Gd2Mn3Sb4S12 [P-1] by r²SCAN shifted to the HSE06 gap → calculated absorption threshold measured from the band-gap energy 0.35 eV, direct absorption edge (α = 10 μm⁻¹) 2.51 eV, coefficient of direct absorption for 589 nm light 1.5 per μm, theoretical maximum power conversion efficiency of a 0.5 μm thick solar cell from direct absorption 16.7 %
orthorhombic AgBaPrSSe2 [Cmcm, #63] by r²SCAN+rVV10 shifted to the HSE06 gap (remark: 4f levels left out) → calculated absorption threshold measured from the band-gap energy 0.49 eV, direct absorption edge (α = 10 μm⁻¹) 3.38 eV, coefficient of direct absorption for 589 nm light 0.00 per μm, theoretical maximum power conversion efficiency of a 0.5 μm thick solar cell from direct absorption 8.3 %
mückeite (BiCuNiS3) by r²SCAN shifted to the HSE06 gap → calculated absorption threshold measured from the band-gap energy 0.11 eV, direct absorption edge (α = 10 μm⁻¹) 1.69 eV, coefficient of direct absorption for 589 nm light 40 per μm, theoretical maximum power conversion efficiency of a 0.5 μm thick solar cell from direct absorption 29.3 %
orthorhombic AsPrTe [Pnma, #62] by r²SCAN+rVV10 shifted to the HSE06 gap (remark: 4f levels left out) → calculated absorption threshold measured from the band-gap energy 0.06 eV, direct absorption edge (α = 10 μm⁻¹) 1.64 eV, coefficient of direct absorption for 589 nm light 26 per μm, theoretical maximum power conversion efficiency of a 0.5 μm thick solar cell from direct absorption 11.5 %
rhombohedral AgBr6Na2Rh [R3, #146] by r²SCAN+rVV10 shifted to the HSE06 gap → calculated absorption threshold measured from the band-gap energy 0.33 eV, direct absorption edge (α = 10 μm⁻¹) 2.84 eV, coefficient of direct absorption for 589 nm light 0.00 per μm, theoretical maximum power conversion efficiency of a 0.5 μm thick solar cell from direct absorption 9.3 %
triclinic C28H22N4 [P-1, #2] by r²SCAN+rVV10 shifted to the HSE06 gap → calculated absorption threshold measured from the band-gap energy 0.03 eV, direct absorption edge (α = 10 μm⁻¹) 2.76 eV, coefficient of direct absorption for 589 nm light 0.00 per μm, theoretical maximum power conversion efficiency of a 0.5 μm thick solar cell from direct absorption 8.7 %
monoclinic Ce2K3S6Ti [C2/m, #12] by r²SCAN+rVV10 shifted to the HSE06 gap → calculated absorption threshold measured from the band-gap energy 0.01 eV, direct absorption edge (α = 10 μm⁻¹) 2.37 eV, coefficient of direct absorption for 589 nm light 0.00 per μm, theoretical maximum power conversion efficiency of a 0.5 μm thick solar cell from direct absorption 12.3 %
CoCr2Ti3(PO4)6 [P1] by r²SCAN+U shifted to the HSE06 gap → calculated absorption threshold measured from the band-gap energy 0.03 eV, direct absorption edge (α = 10 μm⁻¹) 4.65 eV, coefficient of direct absorption for 589 nm light 3.3 per μm, theoretical maximum power conversion efficiency of a 0.5 μm thick solar cell from direct absorption 19.9 %